formula & symmetry & case & functional & remark & lowest optical phonon at the zone centre (negative if imaginary) [cm⁻¹] \\
\hline
Nb$_4$CN$_3$ & P-3m1, trigonal & - & PET-MAD-S 1.6 (machine-learned potential) & - & 120.8 \\
ordered CdS$_{0.5}$Se$_{0.5}$ & P-4m2, tetragonal & uniaxially strained by -1% along [100] & PET-OMat-S (machine-learned potential) & - & 47.94 \\
HfSSe & P3m1, trigonal & - & PBE+D3(BJ) & - & 109.4 \\
B$_3$N$_2$P & Imm2, orthorhombic & sheared by +1.5% between the [001] and [100] axes & PBE & - & 367.7 \\
antifluorite K$_2$SnCl$_6$ & - & (001)-plane biaxial strain: +1.5% & PET-MAD-S 1.6 (machine-learned potential) & - & -43.64 \\
ordered Ge$_{0.2}$Si$_{0.8}$C & I-4, tetragonal & - & SevenNet-l3i5 (machine-learned potential) & - & 240.7 \\
GdZnPb & P6$_3$/mmc, hexagonal & - & SevenNet-l3i5 (machine-learned potential) & doubtful: it relaxed to a cell whose proportions differ from the given one's by over 8% & -89.99 \\
InGa$_2$P$_3$ & C222, orthorhombic & - & r²SCAN & - & 77.87 \\
purple plague (AuAl$_2$) & Fm-3m, cubic & - & PET-OMat-S (machine-learned potential) & - & 203.1 \\
In$_3$P$_2$As & P3m1, trigonal & - & PBE & - & 41.82 \\
LiNbP$_3$O$_{10}$H & C2, monoclinic & - & MACE-MPA-0 (machine-learned potential) & - & -248.2 \\
Lu$_2$CH$_2$ & I-4m2, tetragonal & - & r²SCAN & - & 96.14 \\
2H-AgCoO$_2$ & P6$_3$/mmc, hexagonal & (0001)-plane biaxial strain: +1.5% & PBEsol & - & 43.64 \\
Ge$_2$AlTaO$_6$ & P4/mmm, tetragonal & - & PBEsol & - & -220.3 \\
WGeSi & I4mm, tetragonal & (001)-plane biaxial strain: -0.75% & PBE & - & 182.9 \\
TiO$_2$ & P3$_2$21, trigonal & (0001)-plane biaxial strain: +1.6% & GFN1-xTB (tight binding) & - & 49.86 \\